Calculated properties

* CoAu2AgSn4 in P2/m, monoclinic: GGA-PBEsol magnetization M 0.05 Bohr magnetons per atom